Relaxed structures from a DFT study of Ga on As's site near the interface of Al2O3 on As-terminated GaAs(001)

They can include metastable forms and reference structures, such as a clean host or a free molecule. Learned potentials proposed many of the starting structures, and made any amorphous part.

A periodic cell (Al112As111Ga97H8O156, charge -1, net moment 1 μB), relaxed in HSE06:
484
Lattice="11.3358 11.3358 0 -11.3358 11.3358 0 -0.0883 -0.3394 31.3893" pbc="T T T"
As -1.709 3.479 0.022
As -1.704 14.812 0.024
As 1.103 6.52 0.244
As 3.625 14.851 0.248
As 1.111 17.844 0.244
As -3.796 7.338 0.3
As -7.716 14.866 0.255
As -3.794 18.672 0.295
As -10.471 11.75 0.377
As 0.862 11.749 0.372
H 0.031 5.469 0.489
As -1.015 10.033 0.549
H 0.039 16.791 0.488
As -1.008 21.364 0.543
As -6.479 10.159 0.736
As 4.851 10.171 0.726
As -4.776 11.929 0.909
As 6.558 11.935 0.896
Ga -2.758 5.298 1.385
Ga -2.761 16.627 1.386
Ga -0.177 2.546 1.622
Ga -0.176 13.872 1.624
Ga 2.698 5.286 1.679
Ga -5.966 14.022 1.749
Ga 5.378 14.024 1.745
Ga 2.708 16.606 1.675
Ga 0.036 8.075 1.793
Ga 0.044 19.402 1.79
Ga -5.441 8.185 1.877
Ga 5.889 8.196 1.855
Ga -8.584 11.028 1.883
Ga 2.747 11.032 1.877
Ga -2.768 10.946 2.078
Ga 8.565 10.948 2.052
As 4.225 6.771 3.014
As -4.268 15.322 2.985
As 7.069 15.323 2.991
As 4.233 18.069 3.025
As 1.321 3.865 3.145
As -1.497 6.691 3.111
As 1.322 15.195 3.145
As -1.493 18.02 3.105
As 1.432 9.496 3.24
As 1.437 20.818 3.234
As -7.215 12.511 3.279
As -1.407 12.511 3.287
As 4.122 12.512 3.274
As 9.915 12.507 3.267
As 7.141 9.546 3.434
As -4.202 9.55 3.454
Ga -5.698 16.697 4.468
Ga 5.648 16.676 4.501
Ga -0.067 5.304 4.559
Ga 2.864 8.084 4.613
Ga -0.013 10.98 4.633
Ga -2.95 13.907 4.584
Ga 8.404 13.918 4.572
Ga -0.068 16.632 4.562
Ga 2.876 19.402 4.606
Ga -0.015 22.318 4.604
Ga -2.79 8.055 4.719
Ga -5.744 11.048 4.687
Ga 5.604 11.046 4.654
Ga -8.633 13.885 4.695
Ga 2.708 13.884 4.688
Ga -2.786 19.388 4.71
As -1.484 3.931 6.029
As 1.386 6.701 5.999
As -7.155 9.557 6.03
As 4.215 9.568 6.036
As 7.05 12.46 6.027
As -7.105 15.332 5.951
As -1.492 15.266 6.026
As 4.224 15.293 5.999
As -4.305 18.023 6.034
As 1.392 18.021 5.994
As -1.396 20.885 6.047
As -4.313 6.698 6.052
As -1.42 9.568 6.067
As -9.981 12.369 6.051
As 1.364 12.397 6.082
As -4.323 12.496 6.051
Ga -0.059 2.469 7.432
Ga 2.816 5.327 7.442
Ga 0.006 8.14 7.444
Ga 5.647 8.156 7.448
Ga -2.903 11.009 7.443
Ga 8.486 10.993 7.428
Ga 5.622 13.866 7.439
Ga -2.884 5.313 7.48
Ga -5.701 8.188 7.455
Ga -8.53 11.005 7.517
Ga 2.802 10.98 7.482
Ga -0.085 13.822 7.459
Ga -5.798 13.916 7.481
Ga -2.878 16.653 7.49
Ga 2.806 16.666 7.468
Ga 0.008 19.451 7.45
As 1.393 3.881 8.848
Ga -7.064 12.375 8.812
As -1.437 6.742 8.859
As 4.223 6.754 8.877
As 1.392 9.546 8.888
As -4.298 9.597 8.898
As 7.069 9.577 8.861
As -1.478 12.404 8.891
As 4.233 12.425 8.865
As 9.883 12.398 8.883
As 1.372 15.228 8.866
As 7.04 15.236 8.896
As -4.284 15.254 8.88
As -1.439 18.076 8.86
As 4.218 18.099 8.881
As 1.381 20.853 8.864
Ga -0.034 5.304 10.272
Ga -2.862 8.158 10.278
Ga 2.811 8.151 10.318
Ga -0.052 10.955 10.287
Ga 5.668 11.019 10.285
Ga -5.731 11.077 10.334
Ga -2.904 13.819 10.319
Ga 2.8 13.822 10.296
Ga 8.462 13.813 10.305
Ga -8.512 13.853 10.327
Ga -0.048 16.646 10.292
Ga -5.67 16.686 10.291
Ga 5.639 16.688 10.296
Ga -2.845 19.488 10.29
Ga 2.803 19.5 10.327
Ga -0.026 22.269 10.272
As -1.486 3.933 11.71
As -4.245 6.727 11.732
As 1.39 6.696 11.713
As -7.083 9.572 11.725
As -1.473 9.555 11.739
As 4.237 9.608 11.691
As -9.929 12.347 11.673
As 1.384 12.366 11.68
As -7.078 15.285 11.721
As -1.503 15.274 11.72
As 4.226 15.27 11.703
As 1.384 18.035 11.72
As -4.244 18.076 11.737
As -1.465 20.897 11.737
As -4.226 12.379 11.795
As 7.085 12.397 11.756
Ga -0.074 2.434 13.011
Ga -0.091 13.78 13.024
Ga -0.077 8.078 13.107
Ga -5.649 8.19 13.1
Ga 5.689 8.221 13.079
Ga -8.49 10.981 13.146
Ga 2.83 11.005 13.142
Ga -5.627 13.887 13.121
Ga 5.684 13.896 13.111
Ga -0.078 19.413 13.116
Ga -2.885 5.315 13.243
Ga 2.812 5.312 13.17
Ga -2.825 10.977 13.248
Ga 8.494 10.974 13.22
Ga 2.799 16.639 13.168
Ga -2.888 16.658 13.255
As 1.368 3.76 14.437
As 1.36 15.097 14.448
As 4.301 6.812 14.505
As 1.378 9.492 14.464
As -7.08 12.517 14.498
As 4.251 12.52 14.499
As 4.295 18.119 14.518
As 1.374 20.824 14.473
As -4.297 9.531 14.634
As 7.035 9.543 14.63
As -1.366 12.42 14.581
As 9.956 12.418 14.557
As -1.431 6.719 14.671
As -4.292 15.217 14.711
As 7.04 15.211 14.697
As -1.431 18.06 14.681
Ga -0.109 5.027 15.905
Ga 2.831 8.17 15.908
Ga 0.119 10.96 15.933
Ga -5.678 11.122 15.921
Ga 5.657 11.13 15.921
Ga -0.109 16.365 15.918
Ga 2.827 19.496 15.912
Ga 0.107 22.295 15.925
Ga -8.537 13.824 16.002
Ga 2.792 13.824 16.008
Ga -5.843 16.646 16.033
Ga 5.488 16.627 16.043
Ga -2.798 8.215 16.134
Ga -2.792 13.76 16.117
Ga 8.54 13.759 16.105
Ga -2.797 19.56 16.134
As 1.93 6.058 16.998
As 1.934 17.385 17.015
As -7.655 10.194 17.157
As -1.785 10.163 17.154
As 3.687 10.195 17.161
As 9.54 10.177 17.157
As 3.685 4.359 17.44
As -9.47 11.925 17.413
As 1.875 11.922 17.421
As -1.2 3.586 17.52
As -4.279 6.668 17.519
As -1.2 14.925 17.534
As 3.684 15.678 17.457
As -4.278 18.016 17.52
As -4.296 12.34 17.575
As 7.037 12.349 17.573
H -5.39 13.421 17.774
H 5.942 13.431 17.768
H 1.464 6.323 18.413
H 1.461 17.641 18.429
Al -2.627 5.204 18.596
Al -2.63 16.545 18.598
Al -1.3 9.836 19.416
Al -1.302 21.175 19.417
Al -7.104 10.252 19.5
Al 4.234 10.252 19.503
O -1.596 6.11 19.705
Al -4.941 7.383 19.73
Al 6.395 7.385 19.733
O -1.596 17.449 19.706
O -0.438 8.328 19.962
O -6.277 8.719 20.011
O 5.06 8.719 20.015
O -0.439 19.667 19.96
O -2.926 10.128 20.128
O 8.407 10.127 20.13
O -6.039 11.614 20.096
O 5.299 11.614 20.097
O -3.144 4.334 20.161
O 2.23 7.48 20.249
O -8.767 10.297 20.187
O 2.571 10.295 20.189
O -3.149 15.676 20.163
Al -4.062 11.465 20.26
Al 7.273 11.464 20.267
O -8.609 13.321 20.274
O 2.727 13.32 20.276
O 2.23 18.818 20.25
Al 1.186 9.068 20.405
O 0.062 10.647 20.423
Al -9.856 11.9 20.409
Al 1.481 11.899 20.409
O -5.857 14.575 20.428
O 5.48 14.575 20.429
Al 1.185 20.404 20.404
O 0.06 21.985 20.424
O -6.212 6.25 20.463
O 5.125 6.25 20.465
O 0.261 1.957 20.611
O 0.36 4.626 20.634
O -3.074 12.937 20.565
O 8.262 12.935 20.566
Al -6.894 13.121 20.578
Al 4.442 13.122 20.578
O 0.261 13.291 20.612
O 0.359 15.962 20.636
Al -7.396 7.546 20.71
Al 3.939 7.545 20.711
O 2.844 4.673 20.823
Al 1.552 5.9 20.805
O -3.593 7.745 20.798
O 7.743 7.745 20.802
Al -4.086 14.4 20.815
Al 7.251 14.399 20.815
O 2.843 16.009 20.824
Al 1.552 17.236 20.802
Al -1.447 4.758 20.93
Al -1.746 7.42 20.926
Al -1.447 16.094 20.929
Al -1.745 18.757 20.927
Al 1.533 3.259 20.951
Al 1.533 14.595 20.952
Al 4.594 4.687 21.139
Al 4.593 16.024 21.138
Al -1.349 1.66 21.289
Al -1.349 12.996 21.288
Al -3.461 9.246 21.852
Al 7.875 9.246 21.854
O -1.639 3.266 22.07
O -1.731 8.902 22.15
O -4.13 10.924 22.109
O 7.207 10.923 22.113
O -1.64 14.603 22.068
O -1.595 6.054 22.181
O 1.058 9.045 22.177
O -1.593 17.39 22.182
O -1.73 20.239 22.15
O 1.058 20.382 22.176
O -9.561 11.954 22.285
O 1.775 11.953 22.285
O -6.935 13.03 22.349
O 4.401 13.03 22.349
O -7.566 7.72 22.444
O 3.769 7.719 22.444
Al -0.403 10.123 22.382
Al -0.402 21.46 22.383
O 1.331 6.363 22.521
O -1.188 11.74 22.5
O 10.148 11.741 22.502
O 1.332 17.699 22.519
O -4.324 14.24 22.591
O 7.013 14.239 22.591
O 1.476 3.438 22.897
O 1.476 14.773 22.897
O -6.483 15.852 22.855
O 4.853 15.853 22.854
Al 2.076 7.909 23.018
O -7.201 10.24 22.965
O 4.136 10.239 22.966
Al -7.931 11.725 23.022
Al 3.404 11.725 23.021
Al 2.077 19.246 23.017
O -4.653 8.531 23.167
O 6.683 8.531 23.168
Al -6.393 8.812 23.27
Al 4.943 8.812 23.271
Al -2.766 3.06 23.415
Al -5.886 13.946 23.439
Al 5.45 13.945 23.439
Al -2.767 14.397 23.415
Al 1.343 1.792 23.572
Al 1.343 13.127 23.572
Al 1.309 5.053 23.71
Al -3.817 11.563 23.737
Al 7.519 11.563 23.741
Al 1.31 16.389 23.709
Al -1.798 5.931 23.906
Al -1.797 17.266 23.906
O -0.132 10.328 24.188
O -2.694 12.884 24.227
O 8.642 12.884 24.229
O -0.13 21.665 24.188
O -2.848 4.508 24.362
O -5.314 12.272 24.361
O 6.021 12.272 24.36
O -2.847 15.844 24.364
O -2.581 7.391 24.457
Al -1.287 11.744 24.531
Al 10.051 11.745 24.532
O -8.594 12.467 24.495
O 2.742 12.467 24.495
O -2.58 18.726 24.457
O -0.03 1.795 24.617
Al 4.606 5.051 24.588
O 2.765 5.595 24.587
O -2.677 10.419 24.555
O 8.661 10.418 24.556
O -0.031 13.129 24.617
Al 4.605 16.387 24.587
O 2.765 16.931 24.587
O -0.237 5.363 24.656
O 2.061 8.479 24.672
O -0.236 16.698 24.655
O 2.063 19.815 24.671
Al -4.59 7.669 24.814
Al 6.746 7.669 24.815
O -6.402 8.245 24.939
O 4.934 8.244 24.939
O -6.371 14.654 24.948
O 4.964 14.655 24.946
O -5.049 5.937 25.013
O -5.048 17.272 25.014
Al -2.215 8.892 25.329
Al -2.213 20.227 25.329
Al 0.782 9.518 25.394
Al 0.784 20.854 25.393
Al -3.84 4.894 25.828
Al -7.848 9.008 25.8
Al 3.487 9.007 25.8
Al -3.838 16.23 25.83
O -7.082 10.599 25.949
O 4.252 10.598 25.948
Al -5.721 11.704 25.993
Al 5.614 11.704 25.991
Al -8.474 11.88 26.181
Al 2.861 11.879 26.18
O -3.756 8.522 26.257
O 7.581 8.522 26.256
O -0.605 8.751 26.284
O -0.603 20.086 26.284
Al -0.013 1.978 26.398
Al 2.741 6.03 26.374
O -9.414 10.342 26.383
O 1.92 10.343 26.383
Al -0.015 13.312 26.399
Al 2.741 17.366 26.375
O 4.157 5.037 26.475
Al -0.511 5.118 26.496
O -1.031 11.847 26.504
O 10.308 11.847 26.504
O 4.157 16.373 26.474
Al -0.509 16.452 26.494
O -2.348 5.612 26.596
O -2.345 16.948 26.598
Al -6.596 14.721 26.722
Al 4.739 14.721 26.72
O 1.714 1.865 26.816
O -6.873 12.853 26.83
O 4.462 12.853 26.828
O 1.714 13.201 26.813
O -4.35 11.397 26.928
O 6.987 11.397 26.922
O -0.714 3.461 26.966
O 1.147 5.608 26.952
O 3.173 7.681 26.956
O -0.714 14.797 26.966
O -4.777 15.173 26.956
O 6.557 15.173 26.954
O 1.147 16.945 26.954
O 3.174 19.018 26.957
Al -3.617 8.403 27.982
Al 7.722 8.402 27.98
Al -0.218 8.685 28.102
Al -0.215 20.022 28.102
Al -1.004 11.646 28.273
Al 10.335 11.646 28.273
Al -2.505 5.652 28.372
O -7.566 14.491 28.41
O 3.769 14.49 28.407
Al -2.503 16.987 28.375
O -3.91 6.739 28.48
O -3.91 18.075 28.477
Al 1.734 2.358 28.559
O -0.781 5.515 28.624
O -1.926 8.604 28.612
Al -4.393 11.468 28.641
Al 6.945 11.463 28.635
Al 1.736 13.694 28.555
O -0.78 16.848 28.63
O -1.923 19.937 28.61
O -0.121 1.766 28.714
O 1.044 7.62 28.666
Al 2.962 7.711 28.747
O 0.198 10.339 28.657
Al -6.884 12.735 28.737
Al 4.453 12.734 28.734
O -0.12 13.101 28.71
Al -4.525 14.912 28.729
Al 6.811 14.911 28.727
O 1.046 18.956 28.669
Al 2.965 19.048 28.749
O 0.202 21.675 28.658
O -2.86 4.028 28.872
Al 1.054 5.74 28.887
O -2.861 15.365 28.875
Al 1.055 17.076 28.89
O -6.192 11.098 28.994
O 5.144 11.096 28.984
O -5.098 13.269 28.98
O 6.237 13.268 28.976
Al -0.779 3.533 29.052
O 1.072 3.896 29.127
O 2.916 5.902 29.058
O -2.531 11.345 29.107
O 8.807 11.346 29.105
O -8.666 12.228 29.06
O 2.67 12.226 29.056
Al -0.775 14.869 29.054
O 1.075 15.229 29.127
O 2.918 17.236 29.057
O -4.224 9.535 29.209
O 7.116 9.538 29.204
O -6.495 7.796 29.283
O 4.84 7.798 29.281
O -8.394 9.431 29.369
O 2.938 9.43 29.364
O -5.672 16.204 29.389
O 5.665 16.202 29.39
Al 3.908 4.493 29.621
Al -9.581 10.751 29.557
Al 1.752 10.751 29.552
Al 3.908 15.827 29.619
Al -5.228 6.579 29.732
Al 6.108 6.58 29.729
Al -6.582 9.55 29.737
Al 4.748 9.551 29.73
Al -2.541 9.725 29.955
Al 8.799 9.724 29.952
H -4.479 11.754 30.843
H 6.836 11.783 30.829

A periodic cell (Al112As111Ga97H8O156, charge -2), relaxed in HSE06:
484
Lattice="11.3358 11.3358 0 -11.3358 11.3358 0 -0.0883 -0.3394 31.3893" pbc="T T T"
As -1.704 3.471 0.017
As -1.697 14.809 0.02
As 1.11 6.51 0.238
As 3.628 14.842 0.24
As 1.113 17.842 0.242
As -3.788 7.329 0.291
As -7.707 14.858 0.252
As -3.788 18.669 0.292
As -10.468 11.746 0.379
As 0.873 11.741 0.364
H 0.036 5.459 0.477
As -1.003 10.025 0.539
H 0.041 16.789 0.479
As -1.005 21.359 0.542
As -6.475 10.153 0.738
As 4.859 10.163 0.721
As -4.769 11.922 0.908
As 6.565 11.927 0.895
Ga -2.753 5.289 1.384
Ga -2.758 16.623 1.39
Ga -0.175 2.542 1.626
Ga -0.162 13.866 1.615
Ga 2.702 5.276 1.68
Ga 5.382 14.016 1.742
Ga 2.713 16.599 1.67
Ga 0.043 8.064 1.79
Ga -5.959 14.014 1.755
Ga 0.049 19.399 1.796
Ga -5.432 8.174 1.872
Ga 5.893 8.187 1.858
Ga -8.58 11.025 1.89
Ga 2.756 11.022 1.872
Ga -2.756 10.936 2.073
Ga 8.571 10.942 2.058
As 4.233 6.757 3.015
As -4.262 15.319 2.986
As 7.072 15.314 2.986
As 4.238 18.06 3.016
As 1.328 3.854 3.146
As -1.49 6.68 3.105
As 1.326 15.194 3.143
As -1.489 18.016 3.108
As 1.443 9.484 3.233
As 1.44 20.816 3.24
As -7.209 12.506 3.284
As -1.385 12.502 3.27
As 4.126 12.504 3.271
As 9.92 12.502 3.271
As -4.192 9.538 3.445
As 7.145 9.538 3.436
Ga -5.705 16.677 4.484
Ga 5.652 16.668 4.498
Ga -0.062 5.294 4.562
Ga 2.868 8.069 4.615
Ga -0.001 10.968 4.626
Ga -2.923 13.897 4.565
Ga 8.407 13.913 4.576
Ga -0.061 16.632 4.571
Ga 2.89 19.398 4.606
Ga -0.005 22.323 4.622
Ga -2.783 8.044 4.715
Ga -5.729 11.037 4.687
Ga 5.607 11.037 4.659
Ga -8.625 13.879 4.71
Ga 2.711 13.879 4.687
Ga -2.784 19.381 4.72
As -1.481 3.922 6.03
As -4.309 6.687 6.045
As 1.399 6.682 6.002
As -7.147 9.551 6.025
As 4.217 9.558 6.038
As -4.278 12.482 6.016
As 7.051 12.454 6.03
As -7.088 15.302 5.976
As -1.488 15.263 6.026
As 4.225 15.29 5.999
As -4.304 18.013 6.038
As 1.396 18.026 5.997
As -1.402 9.553 6.057
As -9.97 12.366 6.071
As 1.368 12.391 6.081
As -1.394 20.883 6.052
Ga 0.013 8.122 7.443
Ga -5.691 8.183 7.449
Ga -2.888 10.992 7.431
Ga 8.489 10.991 7.44
Ga 5.623 13.862 7.442
Ga -0.044 2.48 7.452
Ga -2.88 5.307 7.479
Ga 2.807 5.289 7.463
Ga 5.644 8.14 7.457
Ga -8.479 11.021 7.538
Ga 2.802 10.971 7.484
Ga -5.771 13.82 7.473
Ga -0.085 13.815 7.46
Ga -2.883 16.639 7.504
Ga 2.809 16.666 7.471
Ga 0.016 19.46 7.466
As 1.371 3.887 8.89
As -1.44 6.738 8.861
As 4.219 6.736 8.882
As 1.391 9.537 8.89
As -4.269 9.569 8.887
As 7.066 9.569 8.864
Ga -7.092 12.426 8.862
As -1.479 12.398 8.89
As 4.232 12.419 8.867
As 9.885 12.397 8.89
As -4.297 15.233 8.873
As 1.372 15.225 8.866
As 7.039 15.234 8.898
As -1.44 18.074 8.861
As 4.218 18.102 8.882
As 1.388 20.87 8.868
Ga -5.713 11.076 10.245
Ga -0.046 5.304 10.269
Ga -2.856 8.148 10.272
Ga 2.806 8.135 10.322
Ga -0.057 10.948 10.287
Ga 5.665 11.012 10.29
Ga -8.481 13.762 10.252
Ga -2.914 13.815 10.32
Ga 2.798 13.818 10.298
Ga 8.463 13.812 10.311
Ga -5.694 16.649 10.305
Ga -0.05 16.646 10.295
Ga 5.639 16.69 10.297
Ga -2.852 19.478 10.298
Ga 2.805 19.514 10.33
Ga -0.017 22.28 10.296
As -1.499 3.94 11.722
As -4.254 6.734 11.736
As 1.377 6.693 11.723
As -7.078 9.6 11.703
As -1.481 9.555 11.742
As 4.232 9.6 11.695
As -9.964 12.386 11.696
As 1.381 12.361 11.683
As -7.133 15.274 11.72
As -1.505 15.27 11.719
As 4.224 15.269 11.705
As 1.383 18.039 11.72
As -4.257 18.06 11.734
As -1.474 20.894 11.739
As -4.246 12.372 11.782
As 7.079 12.395 11.76
Ga -0.103 2.429 13.032
Ga -0.096 13.779 13.024
Ga -0.082 8.079 13.11
Ga -5.67 8.207 13.088
Ga 5.683 8.208 13.082
Ga -8.51 10.999 13.12
Ga 2.827 10.998 13.146
Ga -5.654 13.895 13.095
Ga 5.679 13.893 13.116
Ga -0.084 19.414 13.117
Ga -2.899 5.317 13.245
Ga 2.813 5.309 13.173
Ga -2.84 10.989 13.237
Ga 8.488 10.97 13.226
Ga 2.794 16.641 13.168
Ga -2.897 16.652 13.254
As 1.352 3.765 14.445
As 4.288 6.815 14.518
As 1.372 9.491 14.474
As -7.09 12.518 14.494
As 4.246 12.517 14.506
As 1.356 15.096 14.45
As 4.287 18.125 14.518
As 1.37 20.83 14.469
As -4.306 9.535 14.63
As 7.027 9.536 14.633
As -1.374 12.42 14.581
As 9.927 12.423 14.578
As -1.439 6.719 14.676
As -4.306 15.208 14.704
As 7.028 15.212 14.707
As -1.437 18.054 14.681
Ga -0.118 5.024 15.914
Ga 2.824 8.17 15.92
Ga 0.112 10.965 15.934
Ga -5.69 11.125 15.915
Ga 5.648 11.12 15.928
Ga -0.116 16.362 15.92
Ga 2.813 19.498 15.909
Ga 0.096 22.296 15.923
Ga -8.547 13.825 15.996
Ga 2.786 13.825 16.013
Ga -5.851 16.639 16.029
Ga 5.475 16.631 16.042
Ga -2.808 8.22 16.125
Ga -2.801 13.763 16.114
Ga 8.521 13.757 16.122
Ga -2.803 19.553 16.134
As 1.923 6.054 17.012
As 1.925 17.383 17.021
As -7.665 10.193 17.158
As -1.791 10.164 17.155
As 3.675 10.198 17.17
As 9.534 10.169 17.16
As 3.68 4.354 17.444
As -9.479 11.924 17.418
As 1.864 11.926 17.431
As -1.216 3.587 17.532
As -4.286 6.673 17.52
As -1.209 14.922 17.537
As 3.677 15.68 17.462
As -4.285 18.011 17.522
As -4.302 12.337 17.577
As 7.025 12.338 17.589
H -5.396 13.416 17.786
H 5.924 13.412 17.798
H 1.459 6.311 18.431
H 1.449 17.634 18.437
Al -2.636 5.211 18.6
Al -2.633 16.547 18.6
Al -1.299 9.837 19.413
Al -1.3 21.173 19.416
Al -7.106 10.255 19.496
Al 4.232 10.255 19.506
O -1.599 6.115 19.706
Al -4.941 7.387 19.73
Al 6.397 7.387 19.733
O -1.598 17.451 19.708
O -0.436 8.331 19.967
O -6.276 8.724 20.015
O 5.061 8.723 20.02
O -0.436 19.667 19.967
O -2.923 10.131 20.131
O 8.411 10.131 20.135
O -6.044 11.616 20.097
O 5.292 11.616 20.105
O -3.151 4.345 20.171
O -8.766 10.3 20.193
O 2.57 10.299 20.195
Al -4.061 11.469 20.246
O -3.152 15.681 20.17
O 2.232 7.486 20.253
Al 7.273 11.469 20.255
O -8.61 13.326 20.276
O 2.726 13.327 20.278
O 2.231 18.823 20.253
Al 1.187 9.071 20.407
O 0.06 10.65 20.426
Al -9.857 11.904 20.399
Al 1.479 11.904 20.402
O -5.857 14.576 20.43
O 5.479 14.578 20.431
Al 1.187 20.408 20.406
O 0.059 21.986 20.427
O -6.212 6.254 20.465
O 5.126 6.253 20.468
O 0.26 1.96 20.611
O 0.358 4.63 20.637
O -3.073 12.94 20.564
O 8.262 12.94 20.567
Al -6.895 13.123 20.576
Al 4.44 13.126 20.579
O 0.26 13.296 20.612
O 0.358 15.966 20.638
Al 3.941 7.548 20.712
Al -7.395 7.551 20.711
O 2.842 4.677 20.826
Al 1.551 5.904 20.8
O -3.594 7.749 20.801
O 7.744 7.749 20.803
Al -4.087 14.402 20.815
Al 7.249 14.403 20.818
O 2.842 16.014 20.827
Al 1.551 17.241 20.8
Al -1.449 4.762 20.929
Al -1.746 7.424 20.928
Al -1.449 16.097 20.93
Al -1.745 18.759 20.93
Al 1.532 3.262 20.951
Al 1.532 14.599 20.953
Al 4.593 4.689 21.137
Al 4.593 16.028 21.138
Al -1.349 1.663 21.288
Al -1.35 12.999 21.287
Al -3.461 9.254 21.848
Al 7.877 9.253 21.851
O -1.638 3.27 22.071
O -4.131 10.93 22.106
O 7.206 10.929 22.111
O -1.639 14.605 22.069
O -1.592 6.058 22.183
O -1.732 8.907 22.152
O 1.058 9.049 22.18
O -1.593 17.393 22.184
O -1.73 20.243 22.154
O 1.06 20.387 22.179
O -9.565 11.958 22.283
O 1.772 11.958 22.284
O -6.936 13.03 22.348
O -7.565 7.723 22.445
O 3.771 7.723 22.446
Al -0.403 10.129 22.379
O 4.399 13.034 22.35
Al -0.402 21.465 22.381
O 1.332 6.366 22.519
O -1.189 11.745 22.501
O 10.148 11.746 22.503
O 1.331 17.703 22.519
O -4.324 14.24 22.592
O 7.012 14.242 22.594
O 1.474 3.441 22.898
O 1.475 14.777 22.899
O -6.483 15.855 22.853
O 4.854 15.859 22.854
Al 2.077 7.912 23.017
O -7.205 10.242 22.976
O 4.134 10.243 22.973
Al -7.936 11.727 23.018
Al 3.401 11.728 23.019
Al 2.078 19.248 23.017
O -4.652 8.537 23.167
O 6.685 8.536 23.168
Al -6.392 8.816 23.271
Al 4.945 8.816 23.271
Al -2.765 3.063 23.415
Al -5.885 13.942 23.439
Al 5.451 13.945 23.441
Al -2.766 14.399 23.414
Al 1.341 1.794 23.572
Al 1.342 13.13 23.572
Al 1.309 5.056 23.709
Al -3.816 11.567 23.733
Al 7.52 11.568 23.738
Al 1.309 16.393 23.709
Al -1.795 5.933 23.907
Al -1.796 17.269 23.908
O -0.132 10.332 24.186
O -2.695 12.888 24.229
O 8.642 12.888 24.23
O -0.131 21.667 24.188
O -2.846 4.511 24.362
O -5.313 12.273 24.361
O 6.022 12.276 24.361
O -2.847 15.846 24.361
O -2.58 7.393 24.455
Al -1.286 11.748 24.53
Al 10.05 11.748 24.532
O -8.594 12.47 24.494
O 2.742 12.469 24.494
O -2.58 18.729 24.457
O -0.03 1.797 24.62
Al 4.606 5.051 24.584
O 2.766 5.597 24.585
O -2.676 10.422 24.553
O 8.66 10.422 24.556
O -0.03 13.133 24.617
Al 4.606 16.391 24.584
O 2.765 16.935 24.585
O -0.234 5.367 24.657
O 2.062 8.479 24.671
O -0.235 16.703 24.657
O 2.061 19.814 24.672
Al -4.588 7.673 24.812
Al 6.746 7.672 24.813
O -6.401 8.247 24.939
O 4.935 8.248 24.939
O -6.37 14.655 24.946
O 4.961 14.658 24.945
O -5.047 5.941 25.011
O -5.048 17.275 25.012
Al -2.212 8.896 25.324
Al -2.214 20.231 25.327
Al 0.784 9.521 25.39
Al 0.783 20.855 25.392
Al -3.837 4.899 25.827
Al -7.848 9.011 25.799
Al 3.488 9.011 25.798
Al -3.838 16.231 25.827
O -7.081 10.601 25.951
O 4.256 10.601 25.952
Al -5.719 11.705 25.993
Al 5.616 11.707 25.992
Al -8.473 11.882 26.179
Al 2.864 11.883 26.179
O -3.754 8.527 26.252
O 7.58 8.526 26.255
O -0.602 8.751 26.279
O -0.603 20.088 26.283
Al -0.013 1.979 26.402
Al 2.743 6.031 26.371
O -9.413 10.345 26.379
O 1.923 10.345 26.378
Al -0.014 13.314 26.4
Al 2.743 17.37 26.372
O 4.159 5.037 26.472
Al -0.508 5.122 26.5
O -1.029 11.846 26.5
O 10.306 11.848 26.503
O 4.16 16.378 26.472
Al -0.507 16.457 26.499
O -2.347 5.617 26.594
O -2.348 16.95 26.594
Al -6.596 14.722 26.72
Al 4.739 14.725 26.718
O 1.716 1.869 26.813
O -6.871 12.855 26.829
O 4.466 12.857 26.826
O 1.717 13.206 26.809
O -4.348 11.398 26.928
O 6.991 11.402 26.922
O -0.716 3.463 26.964
O 1.152 5.608 26.952
O 3.177 7.682 26.952
O -0.715 14.799 26.963
O -4.776 15.173 26.953
O 6.559 15.176 26.951
O 1.151 16.946 26.953
O 3.174 19.021 26.955
Al -3.613 8.406 27.977
Al 7.72 8.403 27.979
Al -0.213 8.684 28.097
Al -0.216 20.023 28.101
Al -0.998 11.644 28.269
Al 10.334 11.645 28.272
Al -2.503 5.658 28.372
O -7.566 14.491 28.408
O 3.768 14.494 28.403
Al -2.503 16.988 28.371
O -3.912 6.742 28.471
O -3.909 18.075 28.473
Al 1.739 2.36 28.556
O -0.778 5.519 28.617
O -1.921 8.6 28.606
O 0.205 10.338 28.65
Al -4.39 11.464 28.642
Al 6.947 11.471 28.635
Al 1.739 13.695 28.552
O -0.779 16.853 28.618
O -1.925 19.94 28.608
O -0.119 1.766 28.704
O 1.051 7.622 28.663
Al 2.971 7.711 28.744
Al -6.882 12.734 28.737
Al 4.455 12.738 28.734
O -0.116 13.101 28.7
Al -4.522 14.91 28.726
Al 6.812 14.917 28.724
O 1.046 18.957 28.666
Al 2.965 19.049 28.747
O 0.202 21.676 28.655
O -2.858 4.034 28.868
Al 1.059 5.742 28.89
O -2.857 15.364 28.869
Al 1.057 17.077 28.891
O -6.191 11.096 28.992
O 5.148 11.102 28.984
O 2.673 12.225 29.046
O -5.096 13.268 28.976
O 6.241 13.273 28.973
Al -0.777 3.534 29.051
O 1.072 3.896 29.123
O 2.922 5.901 29.056
O -2.523 11.344 29.103
O 8.806 11.344 29.103
O -8.665 12.226 29.055
Al -0.777 14.867 29.051
O 1.074 15.23 29.122
O 2.92 17.238 29.057
O -4.215 9.538 29.203
O 7.11 9.536 29.203
O -6.495 7.8 29.279
O 4.846 7.795 29.274
O -8.398 9.431 29.368
O 2.95 9.431 29.355
O -5.668 16.202 29.384
O 5.665 16.205 29.383
Al 1.76 10.747 29.546
Al 3.912 4.491 29.623
Al -9.584 10.753 29.56
Al 3.91 15.828 29.619
Al -5.227 6.582 29.728
Al 6.112 6.577 29.729
Al -6.59 9.552 29.741
Al 4.763 9.55 29.725
Al -2.533 9.723 29.951
Al 8.795 9.723 29.956
H -4.476 11.747 30.839
H 6.851 11.772 30.828
